Compound & System & Functional & Remark & Result \\
\hline
pristine Mo(110) & reaction [C6H17N2Si]* + Ru(EtCp)2 → EtCp* + [C6H17N2Si]Ru(EtCp)* (Ru(EtCp)2 = bis(ethylcyclopentadienyl)ruthenium) at a full inhibitor layer of bis(dimethylamino)dimethylsilane (bound by SiMe2(NMe2)2 → SiC6H17N2* + ½ H2; 2.0 per nm²), at a gas pressure of 10 Pa, in a 1.54 nm² simulation cell & transition-state theory on optB88-vdW//r2SCAN+rVV10 & not checked against measurements; from a constrained structure, not a true saddle; the final products' energy is unknown; with estimated vibrations & log10(net TOF / s⁻¹) at 150 °C, without competing reactions -51.1; log10(net TOF / s⁻¹) at 250 °C, without competing reactions -41.7; log10(net TOF / s⁻¹) at 350 °C, without competing reactions -35.2 \\
pristine W(110) & reaction Hf(NMe2)4 → Hf(NMe2)3* + NMe2* (Hf(NMe2)4 = tetrakis(dimethylamido)hafnium) at a full inhibitor layer of trimethoxy(propyl)silane (bound by Si(nPr)(OMe)3 → SiC5H13O2* + CH2O* + ½ H2; 2.0 per nm²), at a gas pressure of 10 Pa, in a 1.48 nm² simulation cell & transition-state theory on optB88-vdW//r2SCAN+rVV10 & not checked against measurements; the inhibitors move aside, over an unknown barrier; the product can fall back, so it assumes a further step that takes 1 s; with estimated vibrations & log10(net TOF / s⁻¹) at 150 °C, without competing reactions -16.3; log10(net TOF / s⁻¹) at 250 °C, without competing reactions -16.9; log10(net TOF / s⁻¹) at 350 °C, without competing reactions -17.3 \\
amorphous Al2O3 with 7.2 OH per nm² & reaction O-H* + MoCl5 → O-MoCl4* + HCl at a full inhibitor layer of methanethiol (bound by MeSH + OH* → CH3S* + H2O; 4.5 per nm²), less one molecule per cell,, 1.11 nm² cell, gas at 10 Pa & transition-state theory on rev-vdW-DF2//r2SCAN+rVV10 & not checked against measurements; an unconfirmed saddle; one patch of a glass that a learned potential made; the slab has a lower form; with estimated vibrations & log10(net TOF / s⁻¹) at 250 °C, without competing reactions -7.9; log10(net TOF / s⁻¹) at 400 °C, without competing reactions -6.6; log10(net TOF / s⁻¹) at 550 °C, without competing reactions -5.8 \\
monoclinic ZrO₂(1̄11), hydroxylated (4.5 bridging OH per nm²) & reaction O-H* + Ru(dmpd)2 → O-Ru(dmpd)* + Hdmpd (Ru(dmpd)2 = bis(2,4-dimethylpentadienyl)ruthenium), at a gas pressure of 10 Pa, in a 1.33 nm² simulation cell & transition-state theory on HSE06-D3(BJ)//r2SCAN+rVV10 & r2SCAN+rVV10 missed its lab check on sticking probabilities; an upper limit & log10(net TOF / s⁻¹) at 150 °C, without competing reactions -6.1; log10(net TOF / s⁻¹) at 250 °C, without competing reactions -4.4; log10(net TOF / s⁻¹) at 350 °C, without competing reactions -3.9; log10(net TOF / s⁻¹) at 450 °C, without competing reactions -3.6 \\
pristine Ru(0001) & reaction [C5H6O2]H* + Ru(EtCp)(dmpd) → [C5H6O2]Ru(EtCp)* + Hdmpd (Ru(EtCp)(dmpd) = (2,4-dimethylpentadienyl)(ethylcyclopentadienyl)ruthenium) at a full inhibitor layer of acetylacetone (enol) (bound by Hacac → C5H7O2* + ½ H2; 2.5 per nm²), at a gas pressure of 10 Pa, in a 1.57 nm² simulation cell & transition-state theory on r2SCAN+rVV10 & not checked against measurements; from a constrained structure, not a true saddle; the top may be a constrained point on the way into the layer; with estimated vibrations & log10(net TOF / s⁻¹) at 150 °C, without competing reactions -14.2; log10(net TOF / s⁻¹) at 250 °C, without competing reactions -11.7; log10(net TOF / s⁻¹) at 350 °C, without competing reactions -10.0 \\
amorphous HfO2 with 6.7 OH per nm² & reaction O-H* + Hf(NMe2)4 → O-Hf(NMe2)3* + HNMe2 (Hf(NMe2)4 = tetrakis(dimethylamido)hafnium) at a full inhibitor layer of butylphosphonic acid (bound by BuPO3H2 + OH* → PC4H10O3* + H2O; 3.3 per nm²), less one molecule per cell,, 1.19 nm² cell, gas at 10 Pa & transition-state theory on HSE06-D3(BJ)//r2SCAN+rVV10 & not checked against measurements; one patch of a glass that a learned potential made; other bonds change too; with estimated vibrations & log10(net TOF / s⁻¹) at 150 °C, without competing reactions 3.9; log10(net TOF / s⁻¹) at 250 °C, without competing reactions 2.3; log10(net TOF / s⁻¹) at 350 °C, without competing reactions 0.9 \\
amorphous SiO2 with 4.1 OH per nm² & reaction [CHO2]* + Ru(tmm)(CO)3 → [CHO2]Ru(tmm)(CO)2* + CO (Ru(tmm)(CO)3 = tricarbonyl(trimethylenemethane)ruthenium) at a full inhibitor layer of HCOOH (bound by HCOOH + OH* → CHO2* + H2O; 4.1 per nm²), 1.45 nm² cell, gas at 10 Pa & transition-state theory on rev-vdW-DF2//r2SCAN+rVV10 & not checked against measurements; an unconfirmed saddle; one patch of a glass that a learned potential made; the separated products may be too high; the slab has a lower form; with estimated vibrations & log10(net TOF / s⁻¹) at 150 °C, without competing reactions -19.6; log10(net TOF / s⁻¹) at 250 °C, without competing reactions -16.2; log10(net TOF / s⁻¹) at 350 °C, without competing reactions -13.9 \\
amorphous TiO2 with 4.1 OH per nm² & reaction MoO2Cl2 → MoO2Cl* + Cl*, 1.46 nm² cell, gas at 10 Pa & transition-state theory on rev-vdW-DF2//r2SCAN+rVV10 & this method missed its lab check on sticking probabilities; one patch of a glass that a learned potential made; the product can fall back, so it assumes a further step that takes 1 s; with estimated vibrations & log10(net TOF / s⁻¹) at 150 °C, without competing reactions -5.0; log10(net TOF / s⁻¹) at 250 °C, without competing reactions -6.8; log10(net TOF / s⁻¹) at 350 °C, without competing reactions -7.9; log10(net TOF / s⁻¹) at 450 °C, without competing reactions -8.8 \\